Calculated properties

Calculations on trigonal MgCdHg$_{2}$Se$_{4}$ (#156) (biaxially strained by -3% in the (0001) plane) with r²SCAN yield an a-axis lattice constant of 4.202 Å, a c of 28.96 Å, a density of 6.402 g/cc, a mean NN distance of 2.617 Å, a shortest Mg nearest-neighbour distance of 2.562 Å and a longest Mg–neighbour distance in the first coordination sphere of 2.571 Å.
With r²SCAN, we obtain for Ir3Pt4Cu (P4/mmm) an incompressibility of 286 GPa.
Calculations on monoclinic CsKGe$_{2}$H$_{6}$ (#6) with vdW-DF3-opt2 yield a directionally averaged hole effective mass (harmonic mean) of 1.184 m₀.
With DFT-LDA, we obtain for trigonal IrRhCoCu (#156) (↑↑ spin arrangement) a volume of 12.3 Å3/atom.
Calculations on hexagonal RbAlAsH (#186) with HSE yield a formation energy per atom of -0.54 eV/atom.
With r²SCAN, we obtain for orthorhombic YIn$_{2}$Ga$_{2}$N$_{5}$ (#71) an a-axis lattice constant of 3.177 Å, a unit-cell parameter b of 4.671 Å, a c of 15.91 Å, a density of 7.425 g/cc and a mean NN distance of 2.199 Å.
With HSE, we obtain for monoclinic Cd$_{2}$Ge$_{3}$ (#12) a formation energy per atom of 0.32 eV/atom.
With HSE, we obtain for Ga2AlB2As5 (Cm) a calculated E$_{gap}$ of 1.17 eV.
With PET-OMat-S (machine-learned potential), we obtain for orthorhombic Ti$_{4}$GeN$_{2}$ (#63) (remark: without LO-TO splitting) a top zone-centre optical mode of 570 cm-1.
Calculations on tetragonal Be$_{2}$STe (#122) with GW (G0W0 from HSE06) yield a calculated smallest direct gap of 3.536 eV.
With HLE17, we obtain for W3VS2Se4Te2 (P3m1) an electronic DOS in a window of about ±0.4 eV centered on the Fermi energy of 0.205 states/eV per atom, a DOS spin polarization near E$_{F}$ of 25.54 % and a largest local magnetic moment (spin contribution) of 1.667 Bohr magnetons.
Calculations on rhombohedral Mg$_{2}$Ni$_{3}$Si (#166) with GGA-PBEsol yield a formation energy per atom of -0.49 eV/atom.